DFT results

Pt3Bi4Te2 [P31m]
functional: r²SCAN+D4
mass per unit volume: 11.69 g/cc
energy relative to competing phases: 26 meV per atom
Fermi-level density of states: 0.38 per eV per atom